When FeGe<sub>2</sub>O<sub>7</sub>Pr (space group P2<sub>1</sub>/c) is calculated with r2SCAN+U, the G-modulus is 57.4 GPa, the Young's modulus (Y) is 152 GPa, the Poisson's ratio ν is 0.32, the ρ<sub>calc</sub> is 5.37 g/cc, the B is 138 GPa and the universal anisotropy factor A<sub>U</sub> is 0.65.